{"compound": "ordered GaAs0.375Sb0.625", "space_group": "P1, triclinic", "system": "P_Sb center (site 5 of 5), 1 of 10 replaced", "method": "r²SCAN", "a-axis lattice constant [angstrom]": 4.188, "lattice parameter b [angstrom]": 7.254, "c-axis length [angstrom]": 13.87, "average bond length at the dopant site (4 nearest neighbors) [angstrom]": 2.419, "change in cell volume per atom [%]": -2.286}
{"compound": "La2AuAl7", "space_group": "P4mm, tetragonal", "method": "r²SCAN", "a-axis lattice constant [angstrom]": 4.367, "c-axis length [angstrom]": 11.02}
{"compound": "Cs4HClBr2", "space_group": "P2/m, monoclinic", "method": "HSE06", "a-axis lattice constant [angstrom]": 8.663, "lattice parameter b [angstrom]": 5.005, "c-axis length [angstrom]": 8.697}
{"compound": "L12 NbIr3", "system": "Sn_Ir center, 1 of 24 replaced", "method": "r²SCAN", "a-axis lattice constant [angstrom]": 3.916, "average bond length at the dopant site (12 nearest neighbors) [angstrom]": 2.830, "change in cell volume per atom [%]": 1.295}
{"compound": "K2FeC4O4", "space_group": "Fddd", "system": "Mn substituting for Fe, 1 in 4", "method": "HSE06", "a-axis lattice constant [angstrom]": 5.584, "lattice parameter b [angstrom]": 11.52, "c-axis length [angstrom]": 23.62, "average bond length at the dopant site (4 nearest neighbors) [angstrom]": 1.759, "change in cell volume per atom [%]": 0.315}
{"compound": "Sn3PtS4Se4", "space_group": "P3m1", "method": "r²SCAN+rVV10", "a-axis lattice constant [angstrom]": 3.710, "c-axis length [angstrom]": 23.49}
{"compound": "GaAl4BN6", "space_group": "P3", "method": "HSE06", "a-axis lattice constant [angstrom]": 5.248, "c-axis length [angstrom]": 4.851}
{"compound": "Pt2In3", "space_group": "P-3m1, trigonal", "system": "Bi_In center (6-fold site), 1 of 18 replaced", "method": "GGA-PBEsol", "a-axis lattice constant [angstrom]": 4.581, "c-axis length [angstrom]": 5.550, "average bond length at the dopant site (6 nearest neighbors) [angstrom]": 2.898, "change in cell volume per atom [%]": 1.818}